Ge5Te4Se (I4/mmm), (107) surface, ending in half a plane of Ge over Te and Ge
functional: r2SCAN+rVV10
outer atoms move out from slab middle (Ge): -0.40 Å

CaPaBr6 (C2/m)
functional: DFT-HSE06
theoretical layer band gap: 3.27 eV

AgAlO2 (Pna21), (100) surface, ending in O over AgAl, from the bulk band edges
functional: DFT-HSE06
electron affinity: 4.49 eV

NaY(PO4)F (#12), Na_Y defect, at the allowed chemical potentials that minimize its formation energy
functional: r2SCAN with HSE06 band edges
remark: further charges may be stable
formation energy with Fermi level at valence band top (charge -1): 4.47 eV
formation energy with Fermi level at valence band top (charge -2): 6.91 eV

Fe2AuAl3(001) surface (#123), outermost layer Al, subsurface Fe
functional: DFT-r2SCAN
work function: 3.28 eV

CuMg2InS4 (#121), Li_Mg defect
functional: r2SCAN with HSE06 band edges
remark: further charges may be stable
unpaired electrons (charge 0): 1
unpaired electrons (charge -1): 0.00

Cu2CdGeTe2Se2 (#5), Al_Ge defect
functional: DFT-HSE06
transition level above valence band (0/-1): 0.04 eV
transition level below conduction band (0/-1): 0.75 eV

HfO2, La migration by the interstitial mechanism, polar orthorhombic, charge +3
functional: DFT-HSE06
remark: In r2SCAN a form with the displaced host atom further from the guest, or the host further rearranged, lies up to 0.3 eV below the lowest compact form; The r2SCAN search in 96 sites also met a path whose top is at only about 2.9 eV; r2SCAN's value in the smaller cell, where this and the later corrections are taken, differs from the larger cell's by 0.22 eV; this method missed its lab check
migration barrier (along [0 0 1]): 3.33 eV

Mn2NbSe6 (#12), neutral V_Se defect, Wyckoff 4i, x = 0.14, y = 0, z = 0.52, selenium-rich growth
functional: r2SCAN+rVV10
formation energy: 0.96 eV

pseudobrookite-type magnesium dititanate, H_i defect
functional: r2SCAN with HSE06 band edges
remark: further charges may be stable
unpaired electrons (charge +1): 0.00
unpaired electrons (charge 0): 1

O1-NiO2 (P-3m1), F on O's site
functional: r2SCAN+rVV10 with HSE06 band edges
remark: further charges may be stable
transition level above valence band (+1/0): 1.48 eV
transition level below conduction band (+1/0): 1.01 eV

GaAl3O6 (R-3), neutral Al vacancy, site 6c at 0 0 0.43, Al-rich
functional: DFT-r2SCAN
formation energy: 12.75 eV